Formula  System  Method  Remark  Result
wurtzite GaN with Sc on 16.7% of the cation sites, with the dopants confined to every second basal plane  stress-free, Ga40Sc8N48 cell  PBEsol  not checked against measurements  static relative permittivity ε$_{r}$ normal to c at constant strain 10.82; static k value along c at fixed strain 12.11
wurtzite Al0.67Sc0.33N with Y on 8.33% of the cation sites  (0001) film at -2% biaxial strain, one quasi-random Al28Sc16Y4N48 cell  r2SCAN+rVV10  not checked against measurements  static relative permittivity ε$_{r}$ normal to c at constant strain 9.98; static k value along c at fixed strain 12.74
Lu-doped wurtzite Ga$_{0.75}$Sc$_{0.25}$N with Lu on 12.5% of cation sites  fully relaxed, single Ga$_{30}$Sc$_{12}$Lu$_{6}$N$_{48}$ SQS  LDA  not checked against measurements  static relative permittivity ε$_{r}$ normal to c at constant strain 11.02; static k value along c at fixed strain 14.89
wurtzite Al0.67Sc0.33N with Lu on 8.33% of the cation sites  stress-free, one quasi-random Al28Sc16Lu4N48 cell  HSE06  -  static relative permittivity ε$_{r}$ normal to c at constant strain 9.60; static k value along c at fixed strain 13.50
wurtzite Al$_{0.75}$Sc$_{0.25}$N with silicon substituted on 6.25% of cation sites and a compensating cation-vacancy concentration of 2.08% of cation sites  film orientation (0001), 0% biaxial strain, Al$_{32}$Sc$_{12}$Si$_{3}$N$_{48}$ simulation cell, one quasi-random structure  r2SCAN+rVV10  not checked against measurements  static relative permittivity ε$_{r}$ normal to c at constant strain 9.26; static k value along c at fixed strain 12.28
(Zn, Si)-codoped w-Al$_{0.67}$Sc$_{0.33}$N with Zn on 8.33% and Si on 8.33% of cation sites  fully relaxed, single Al$_{24}$Sc$_{16}$Si$_{4}$Zn$_{4}$N$_{48}$ SQS  HSE06  -  static relative permittivity ε$_{r}$ normal to c at constant strain 9.65; static k value along c at fixed strain 13.57
wurtzite AlN with Ga on 4.17% of the cation sites and La on 4.17% of the cation sites  stress-free, one quasi-random Al44Ga2La2N48 cell  r2SCAN  -  static relative permittivity ε$_{r}$ normal to c at constant strain 8.70; static k value along c at fixed strain 10.25
(Ca, Ti)-codoped w-GaN with Ca on 8.33% and Ti on 8.33% of cation sites  film orientation (0001), +2% biaxial strain, Ga$_{40}$Ca$_{4}$Ti$_{4}$N$_{48}$ simulation cell, one quasi-random structure  LDA  not checked against measurements  static relative permittivity ε$_{r}$ normal to c at constant strain 11.64; static k value along c at fixed strain 13.78
(Mg, Hf)-codoped w-GaN with Mg on 8.33% and Hf on 8.33% of cation sites  film orientation (0001), 0% biaxial strain, Ga$_{40}$Mg$_{4}$Hf$_{4}$N$_{48}$ simulation cell, one quasi-random structure  r2SCAN  not checked against measurements  static relative permittivity ε$_{r}$ normal to c at constant strain 9.93; static k value along c at fixed strain 11.95
wurtzite Al0.75Sc0.25N with B on 8.33% of the cation sites  (0001) film at -3% biaxial strain, one quasi-random Al32Sc12B4N48 cell  r2SCAN  not checked against measurements  static relative permittivity ε$_{r}$ normal to c at constant strain 9.82; static k value along c at fixed strain 11.11
(Mg, Hf)-codoped w-AlN with Mg on 16.7% and Hf on 16.7% of cation sites  film orientation (0001), +2% biaxial strain, Al$_{32}$Mg$_{8}$Hf$_{8}$N$_{48}$ simulation cell, one quasi-random structure  r2SCAN+rVV10  not checked against measurements  static relative permittivity ε$_{r}$ normal to c at constant strain 9.19; static k value along c at fixed strain 13.43
wurtzite AlN with Lu on 16.7% of the cation sites  (0001) film at +2% biaxial strain, one quasi-random Al40Lu8N48 cell  PBEsol  not checked against measurements  static relative permittivity ε$_{r}$ normal to c at constant strain 9.45; static k value along c at fixed strain 12.37
Zn-doped wurtzite BeO with Zn on 4.17% of cation sites  fully relaxed, single Be$_{46}$Zn$_{2}$O$_{48}$ SQS  r2SCAN+rVV10  not checked against measurements  static relative permittivity ε$_{r}$ normal to c at constant strain 6.86; static k value along c at fixed strain 7.62; electronic dielectric constant in the basal plane 3.00; ε$_{∞}$ parallel to c 3.06
Mg-doped wurtzite ZnO with Mg on 75% of cation sites  fully relaxed, single Mg$_{36}$Zn$_{12}$O$_{48}$ SQS  HSE06  not checked against measurements  static relative permittivity ε$_{r}$ normal to c at constant strain 5.91; static k value along c at fixed strain 7.14
Gd-doped wurtzite Ga$_{0.75}$Sc$_{0.25}$N with Gd on 2.08% of cation sites  fully relaxed, single Ga$_{35}$Sc$_{12}$GdN$_{48}$ SQS  HSE06  not checked against measurements  static relative permittivity ε$_{r}$ normal to c at constant strain 10.21; static k value along c at fixed strain 12.41
(Mg, V)-codoped w-AlN with Mg on 16.7% and V on 8.33% of cation sites  fully relaxed, single Al$_{36}$Mg$_{8}$V$_{4}$N$_{48}$ SQS  r2SCAN  -  static relative permittivity ε$_{r}$ normal to c at constant strain 9.25; static k value along c at fixed strain 10.98
(Ca, Sn)-codoped w-GaN with Ca on 25% and Sn on 25% of cation sites  fully relaxed, single Ga$_{24}$Ca$_{12}$Sn$_{12}$N$_{48}$ SQS  r2SCAN  not checked against measurements; the gap is narrow, which makes responses unsure  static relative permittivity ε$_{r}$ normal to c at constant strain 11.67; static k value along c at fixed strain 13.06
wurtzite AlN with B on 8.33% of the cation sites  (0001) film at -2% biaxial strain, one quasi-random Al44B4N48 cell  PBEsol  not checked against measurements  static relative permittivity ε$_{r}$ normal to c at constant strain 8.23; static k value along c at fixed strain 9.87
wurtzite-type ZnO  σ$_{ij}$ = 0 for all components  LDA  -  static relative permittivity ε$_{r}$ normal to c at constant strain 9.38; static k value along c at fixed strain 10.11
B-doped wurtzite GaN with B on 8.33% of cation sites  film orientation (0001), +3% biaxial strain, Ga$_{44}$B$_{4}$N$_{48}$ simulation cell, one quasi-random structure  PBEsol  not checked against measurements  static relative permittivity ε$_{r}$ normal to c at constant strain 11.49; static k value along c at fixed strain 11.75
B-doped wurtzite AlN with B on 16.7% of cation sites  film orientation (0001), 0% biaxial strain, Al$_{40}$B$_{8}$N$_{48}$ simulation cell, one quasi-random structure  LDA  not checked against measurements  static relative permittivity ε$_{r}$ normal to c at constant strain 8.72; static k value along c at fixed strain 10.17
(B, Y)-codoped w-AlN with B on 8.33% and Y on 8.33% of cation sites  fully relaxed, single Al$_{40}$B$_{4}$Y$_{4}$N$_{48}$ SQS  r2SCAN+rVV10  -  static relative permittivity ε$_{r}$ normal to c at constant strain 9.36; static k value along c at fixed strain 10.70
B-doped wurtzite AlN with B on 2.08% of cation sites  fully relaxed, single Al$_{47}$BN$_{48}$ SQS  r2SCAN  -  static relative permittivity ε$_{r}$ normal to c at constant strain 7.90; static k value along c at fixed strain 9.26
(Ca, Si)-codoped w-AlN with Ca on 16.7% and Si on 16.7% of cation sites  film orientation (0001), -1% biaxial strain, Al$_{32}$Ca$_{8}$Si$_{8}$N$_{48}$ simulation cell, one quasi-random structure  PBEsol  not checked against measurements  static relative permittivity ε$_{r}$ normal to c at constant strain 9.50; static k value along c at fixed strain 11.49
wurtzite Al0.75Sc0.25N with Y on 16.7% of the cation sites  (0001) film at -3% biaxial strain, one quasi-random Al28Sc12Y8N48 cell  LDA  not checked against measurements  static relative permittivity ε$_{r}$ normal to c at constant strain 10.62; static k value along c at fixed strain 13.26
(Sr, Hf)-codoped w-AlN with Sr on 8.33% and Hf on 8.33% of cation sites  fully relaxed, single Al$_{40}$Sr$_{4}$Hf$_{4}$N$_{48}$ SQS  r2SCAN+rVV10  -  static relative permittivity ε$_{r}$ normal to c at constant strain 9.10; static k value along c at fixed strain 11.47
Mg-doped wurtzite ZnO with Mg on 50% of cation sites  film orientation (0001), +3% biaxial strain, Zn$_{24}$Mg$_{24}$O$_{48}$ simulation cell, one quasi-random structure  r2SCAN  not checked against measurements  static relative permittivity ε$_{r}$ normal to c at constant strain 7.10; static k value along c at fixed strain 9.38
wurtzite AlN with Mg on 16.7% of the cation sites and Ti on 16.7% of the cation sites  (0001) film at -3% biaxial strain, one quasi-random Al32Mg8Ti8N48 cell  r2SCAN+rVV10  not checked against measurements  static relative permittivity ε$_{r}$ normal to c at constant strain 8.99; static k value along c at fixed strain 10.58
wurtzite AlN with Ca on 16.7% of the cation sites and Ti on 16.7% of the cation sites  (0001) film at -2% biaxial strain, one quasi-random Al32Ca8Ti8N48 cell  LDA  not checked against measurements  static relative permittivity ε$_{r}$ normal to c at constant strain 10.45; static k value along c at fixed strain 12.62
B-doped wurtzite Al$_{0.67}$Sc$_{0.33}$N with B on 2.08% of cation sites  fully relaxed, single Al$_{31}$Sc$_{16}$BN$_{48}$ SQS  HSE06  -  static relative permittivity ε$_{r}$ normal to c at constant strain 9.34; static k value along c at fixed strain 13.60
Sc-doped wurtzite GaN with Sc on 45.8% of cation sites  fully relaxed, single Ga$_{26}$Sc$_{22}$N$_{48}$ SQS  HSE06  not checked against measurements  static relative permittivity ε$_{r}$ normal to c at constant strain 10.57; static k value along c at fixed strain 13.75
Sb-doped wurtzite GaN with Sb on 33.3% of cation sites  fully relaxed, single Ga$_{32}$Sb$_{16}$N$_{48}$ SQS  LDA  not checked against measurements  static relative permittivity ε$_{r}$ normal to c at constant strain 19.30; static k value along c at fixed strain 27.74